DFT results

According to HSE06+D3(BJ), In2N (R-3m, rhombohedral) (in the Sc2N lattice) has a minimum optical phonon frequency ω_min at the Γ point (imaginary modes negative) of 34.41 cm-1.
At the DFT (PBEsol) level, ordered Mg0.5Cd0.5O (R-3m, rhombohedral) (ε_biax = +2.4% in the (0001) plane) shows a minimum optical phonon frequency ω_min at the Γ point (imaginary modes negative) of 152.7 cm-1, a direction-averaged lattice contribution to the thermal conductivity at room temperature of 5.636 W/m-K, a basal-plane (⊥ c) lattice thermal conductivity at room temperature of 5.737 W/m-K, a c-axis κ_lat at room temperature of 5.435 W/m-K and a lattice thermal conductivity (κ_xx + κ_yy + κ_zz)/3 at room temperature with one isotope per element of 5.730 W/m-K.
At the N12 level, trirutile-type MgBi2O6 (+1% [001] uniaxial strain) shows a minimum optical phonon frequency ω_min at the Γ point (imaginary modes negative) of 54.33 cm-1.
According to DFT (PBEsol), CdHgZnS3 (Imm2) has a minimum optical phonon frequency ω_min at the Γ point (imaginary modes negative) of 32.12 cm-1.